Simulation summary

We ran PBEsol on Y2ScGaN4 [C2/m] and found that its transverse acoustic velocity vT in polycrystalline form is 3.954 km s⁻¹ and its ΘD (elastic) is 567.2 K.